Calculated properties

- monoclinic HfO2(010) between TiN(001) electrodes with 3.7 more O per nm², Hf atom (bonded to 5 O at 1.97 to 2.29 Å and 1 F at 2.10 Å; bonded to the added F; 3.0 Å into the monoclinic HfO2(010) from the electrode's outer plane) at interstitial F (2.6 Å into the monoclinic HfO2(010) from the electrode's outer plane) in a stack: PBEsol ΔSCF on r2SCAN geometries (remark: atoms' shifts narrowly missed their lab check; one small model of the interface; includes a wider rearrangement of the stack; the frozen core made Hf's shifts 21% too large in test molecules) core-level Hf 4f binding-energy shift (relative to the same atom without the defect) -0.20 eV, initial-state part of the Hf 4f shift (relative to the same atom without the defect) -0.32 eV, final-state (screening) part of the Hf 4f shift (relative to the same atom without the defect) 0.12 eV